{"compound": "MgTaNbO6", "space_group": "No. 113", "method": "MACE-MPA-0 (machine-learned potential)", "lowest optical phonon at the zone centre (negative if imaginary) [cm⁻¹]": -69.55}